{"compound": "SrTi(BO3)2", "space_group": "R-3", "method": "r²SCAN", "magnetic moment per atom [μB/atom]": 0.00}
{"compound": "triclinic Lu4Sc9Si2S11", "space_group": "P-1", "system": "wavelength: 555, thickness: 200", "method": "r²SCAN", "ΔR between polarizations at 555 nm [points]": 2}
{"compound": "LiZnInAsP", "space_group": "Pmm2", "method": "HSE", "assured hole Fermi surface complexity factor (HSE06)": 1.5, "assured HSE06 hole DOS effective mass [mₑ]": 0.40, "N_v*K* (electrons, HSE06)": 0.9, "m_e* (HSE06, lightest direction) [mₑ]": 0.10, "HSE06 electron effective mass along the heaviest direction [mₑ]": 0.10, "smallest HSE06 direct gap between the first and second conduction bands near the band edge [eV]": 0.61}
{"compound": "tetragonal CuAuAl2Te4", "space_group": "I-4", "system": "temperature: 300, bands: hse06, carriers: electrons, doping: 19", "method": "phonons at Γ and the response to a field (r²SCAN+rVV10)", "ε_s (AMSET input)": 11.3, "effective energy of the polar optical phonons [meV]": 24}
{"compound": "orthorhombic gallium monoiodide", "space_group": "Cmcm", "method": "r²SCAN+rVV10", "average volume per atom [Å³ per atom]": 31.7}
{"compound": "orthorhombic ordered HgSe0.5S0.5", "space_group": "Cmmm", "method": "r²SCAN", "ρ_calc [g/cc]": 7.25, "energy above the convex hull of competing phases [meV per atom]": 47, "total density of states (TDOS) at E_F [per eV per atom]": 0.00}
{"compound": "tetragonal tungsten oxide tetrafluoride(110)", "space_group": "I4", "method": "r²SCAN", "IP [eV]": 10.40}
{"compound": "rhombohedral ordered Sn0.75Ge0.25S", "space_group": "R3", "method": "r²SCANh", "remark": "without LO-TO splitting", "ω_max(Γ) [cm-1]": 291}
{"compound": "monoclinic Na14Cu7Ti5Sn2O28", "space_group": "C2/m", "method": "r²SCAN+U", "remark": "without LO-TO splitting", "ω_max(Γ) [cm-1]": 654}
{"compound": "trigonal WB2S4", "space_group": "P3m1", "system": "temperature: 300", "method": "Boltzmann equation in r²SCAN+rVV10", "Tr(κ_L)/3 at 300 K from DFT (r2SCAN) and the Boltzmann transport equation [W/(m K)]": 129.67, "r2SCAN+vdW average phonon linewidth-to-frequency ratio at 300 K [%]": 0.2, "coherence fraction κ_C/(κ_P + κ_C) at 300 K from r2SCAN BTE calculations [%]": 0.00}
{"compound": "orthorhombic AgSi2As3", "space_group": "Cmc21", "method": "HSE06+D3", "calculated minimum vertical gap between the valence and conduction bands [eV]": 1.63, "ρ_calc [g/cc]": 5.04, "energy above the convex hull of competing phases [meV per atom]": 73}
{"compound": "YNb3O6", "space_group": "P-62m", "method": "HSE", "formation enthalpy [eV/atom]": -2.87}
{"compound": "ScPtSn", "space_group": "F-43m", "method": "r²SCAN", "logarithmic average phonon frequency ω_log in r2SCAN [meV]": 14.6, "intrinsic London penetration depth calculated with r²SCAN [nm]": 54, "clean-limit coherence length (r2SCAN) [nm]": 888, "λ_ep⟨(ħω)²⟩ with the r²SCAN functional [meV²]": 136}
{"compound": "rhombohedral ZnInPS", "space_group": "R3m", "method": "r²SCAN", "e-ph coupling parameter for 0.1 doped holes per atom using the r²SCAN functional": 0.29, "logarithmic average phonon frequency ω_log at 0.1 holes per atom in r2SCAN [meV]": 13.4, "T_c (anisotropic, r2SCAN, 0.1 holes/atom) [K]": 0.0, "SC transition temperature (r2SCAN, hole-doped, 0.1 h⁺/atom) [K]": 0.0}
{"compound": "triclinic V7SbO20(-111)", "space_group": "P1", "method": "r²SCAN+rVV10", "γ_surf [J/m²]": 0.50}
{"compound": "YSc2Se3", "space_group": "P-3m1", "method": "GGA-PBEsol", "logarithmic average phonon frequency ω_log [meV]": 11.9, "clean-limit London penetration depth [nm]": 48, "ξ_0 (clean limit) [nm]": 79, "Fermi-surface variation of the superconducting energy gap Δ [%]": 64, "λ⟨ω²⟩ [meV²]": 181}
{"compound": "cubic RaGe2Te3Se2", "space_group": "Fd-3m", "method": "r²SCAN+rVV10", "formation enthalpy [eV/atom]": -0.66}
{"compound": "Y5RhAu9", "space_group": "I4", "method": "r²SCAN", "phonon-limited resistivity at 300 K along the most conductive direction (r2SCAN) [uOhm cm]": 15.51, "ρ_max/ρ_min over crystal directions in r2SCAN": 1.14, "phonon-limited resistivity at 77 K from the Ziman formula (r2SCAN) [uOhm cm]": 3.53, "r2SCAN relative temperature coefficient of the electron-phonon resistivity, d(ln ρ)/dT, at 300 K [% per K]": 0.345, "Drude momentum relaxation time at T = 300 K calculated with r²SCAN [fs]": 19.2, "plasma energy ħω_p (r2SCAN) [eV]": 3.89}
{"compound": "orthorhombic BiSbSe3", "space_group": "Pnma", "method": "r²SCAN+rVV10", "formation enthalpy [eV/atom]": -0.36}
{"compound": "hexagonal LiPdGe", "space_group": "P63/mmc", "method": "r²SCAN", "ρ_calc [g/cc]": 7.01, "energy above the convex hull of competing phases [meV per atom]": 23, "atomisation energy per atom [eV/atom]": 3.70, "total density of states (TDOS) at E_F [per eV per atom]": 0.31}
{"compound": "orthorhombic zinc tellurite", "space_group": "Pbca", "system": "temperature: 300", "method": "r²SCAN+rVV10", "highest principal lattice thermal conductivity (LTC) at 300 K from an r2SCAN phonon BTE calculation [W/(m K)]": 2.41, "isotope-pure κ_ph at T = 300 K, averaged over directions (BTE, r2SCAN) [W/(m K)]": 1.97, "four-phonon (4ph) share of scattering among the phonons responsible for heat transport at 300 K from the Peierls–Boltzmann equation in r2SCAN [%]": 10.6, "phonon MFP at 50% of cumulative κ_L at 300 K from the Boltzmann transport equation with r2SCAN [nm]": 17.5, "lattice thermal conductivity along the a axis at 300 K from the Boltzmann transport equation with r2SCAN [W/(m K)]": 1.36, "κ_L along b at 300 K (r2SCAN, phonon BTE) [W/(m K)]": 2.41}
{"compound": "tetragonal ScTaCo2Bi2", "space_group": "I-42d", "method": "r²SCAN", "bulk modulus K [GPa]": 132}
{"compound": "diamond cubic silicon(100)", "space_group": "Fd-3m", "measured": "surface energy = 1.36 J/m² (diamond, single crystal, (100) face)", "method": "r²SCAN", "γ_surf [J/m²]": 1.49}
{"compound": "CaAlSiH", "space_group": "P3m1", "system": "window: 350 550", "method": "r²SCAN", "frequency of the most intense Raman mode in the 350–550 cm⁻¹ range [cm-1]": 444, "Raman scattering efficiency of the strongest peak in the 350–550 cm⁻¹ range [10⁻⁹ per cm and steradian]": 52.8, "total Raman scattering efficiency in the 350–550 cm⁻¹ range (excluding LO modes) [10⁻⁹ per cm and steradian]": 52.8, "area of the dominant Raman band in the 350–550 cm⁻¹ window normalised to the whole-spectrum area [%]": 1, "ω_max(Γ) without LO-TO splitting [cm-1]": 1307}